According to DFT-r2SCAN, an O atom (bonded to 4 In; 3.59 Å from the defect) at an O vacancy (charge 0; the missing O was bonded to 1 In and 2 Zn; nearest metals Zn at 1.9 Å, In at 1.9 Å, Zn at 2.3 Å, Ga at 2.8 Å and Ga at 3.0 Å) in a-InGaZnO4 (remark: such values missed their lab check; a learned potential made the glass) has a C_Q(¹⁷O) of 3.50 MHz and an EFG asymmetry parameter η of 0.24.